Simulation summary

OH-terminated amorphous WO3 (4.1 groups/nm², a model for natively oxidized W) compared to OH-terminated amorphous HfO2 (6.7 groups/nm²), initial uptake of MoO2Cl2 after the inhibitor butanethiol (100 Pa; a layer with a one-molecule gap in each cell wherever it stays), under 10 Pa of precursor / transition-state theory on HSE06-D3(BJ)//r²SCAN+rVV10 (no better than guessing on published processes) (remark: r2SCAN+rVV10 missed its lab check on sticking probabilities; first steps on ideal surfaces, not a film's selectivity; one patch of a glass that a learned potential made; the limits are for a further step that takes 1 s or no time; this approach missed its lab check on selectivity; uptake on oxidised W is rough) / lower limit of the base-10 logarithm of the rate of uptake on oxidised W relative to that on HfO2 at 250 °C: -1.9 / lower limit of the base-10 logarithm of the rate of uptake on oxidised W relative to that on HfO2 at 400 °C: -2.5 / upper limit of the base-10 logarithm of the uptake rate on oxidised tungsten relative to HfO2 at 250 °C: -0.1 / upper limit of the base-10 logarithm of the uptake rate on oxidised tungsten relative to HfO2 at 400 °C: -0.6
dissociative ionization of gas-phase GeH3F by electron impact to give GeH3⁺ + F + 2e⁻ / B2GP-PLYP-D3(BJ)//ωB97X-D3(BJ) (remark: not checked against measurements) / thermochemical threshold at 0 K: 13.26 eV
amorphous InGaZnO4, O atom (neighbours Zn at 2.00 Å (which has 4 O), In at 2.15 Å (6 O), In at 2.16 Å (6 O), In at 2.20 Å (6 O)), defect-free, quenched sample 2 / HSE06 ΔSCF on r²SCAN geometries (remark: not checked against measurements; a learned potential made the glass) / O 1s core-level binding energy shift relative to the O average in the defect-free film: -0.27 eV
amorphous In-Zn mixed oxide with a molar In-to-Zn ratio of 1:3, O atom (bonded to 3 In and 1 Zn; to 3 In and 2 Zn without the defect; 2.68 Å from the defect) at an O vacancy holding two H (charge 0; as two H on metals; the missing O was bonded to 3 In and 1 Zn; nearest metals In at 2.1 Å, Zn at 2.1 Å, In at 2.2 Å, In at 2.6 Å and Zn at 2.9 Å) / r2SCAN (remark: such values missed their lab check; a learned potential made the glass) / C_Q(¹⁷O): 5.15 MHz / η_Q: 0.47
the gas-phase addition MoO2F2 + SiH2Cl2 → MoO(SiH2ClO)ClF2 / ωB97X-D3(BJ) / S(products) − S(reactants) at 298 K and 1 bar: -167.2 J/(mol K) / vibrational zero-point term in Δ_rH: 5.3 kJ/mol
wurtzite-type Al0.67Sc0.33N containing Ge at 6.25% of cation sites and charge-balancing cation vacancies at 2.08% of cation sites, fully relaxed Al28Sc16Ge3N48 supercell, one special quasi-random structure / r2SCAN (remark: not checked against measurements) / unit-cell dimension a: 3.271 Å / lattice constant c: 5.019 Å
gas-phase dissociative electron attachment e⁻ + InMe3(NH3) → InMe2(NH3)⁻ (as loosely held pieces) + CH3 / B2GP-PLYP-D3(BJ)//ωB97X-D3(BJ) (remark: not checked against measurements) / thermochemical threshold at 0 K: 1.85 eV
hydroxylated monoclinic HfO2 (-111) facet with 2.3 terminal OH and 2.3 μ-OH groups per nm², O atom (bonded to C, and to Hf of the surface) of intact adsorbed acetic acid, 0.76 nm⁻² coverage / PBEsol ΔSCF on r²SCAN+rVV10 geometries (remark: its lab check passed, but had no case like this; at best metastable, as a reacted form is lower) / O 1s BE (vs. E_vac of the adsorbate-free surface, one-point calibration to experiment): 537.46 eV / ΔBE(O 1s) vs. the substrate peak: 2.11 eV
Co_Pt point defect in suspended monolayer 1T-PtSe2 / HSE06 (remark: a hybrid suits the metal reservoir poorly; a lower bound, as the guest's own compounds aren't counted; not checked against measurements) / E_f(q = 0), Pt-rich, μ_Co = μ(hcp Co): 1.07 eV / E_f(q = 0), Se-rich, μ_Co = μ(hcp Co): -0.48 eV
gas-phase dissociative ionization e⁻ + WCl5(NHMe) → WCl4(NHMe) + Cl⁺ + 2 e⁻ / PBE0-D3(BJ)//ωB97X-D3(BJ) (remark: not checked against measurements) / thermochemical threshold at 0 K: 15.04 eV
elemental silicon-I, In_Si–C_i pair, charge 0, spin 1/2, about Cs symmetry, nucleus: Si with 1 C at 1.81 Å and 3 Si at 2.33 to 2.39 Å, 1.81 Å from the atom with the most spin / DD-PBE0 on HSE06 geometries (remark: sensitive to the k-mesh) / atomic spin population (Voronoi partitioning): 0.021 electrons
Ru atom inserted into amorphous Zr2Al2O7, q = +4 e, Fermi level in mid-gap, arithmetic mean over the global-minimum sites of the cells / PBEsol on r²SCAN geometries (remark: not checked against measurements; a learned potential made the glass) / insertion energy relative to bulk Ru: 4.11 eV / dissolution energy with respect to a free Ru atom: -3.65 eV